Simulation summary

| formula | system | functional | remark | m_loc(Ge), q = -1, PAW-sphere projection [Bohr magnetons] |
|---|---|---|---|---|
| 2H-MoSe2 | germanium-on-molybdenum substitution | r2SCAN+rVV10 | the spin is unsure | 0.00 |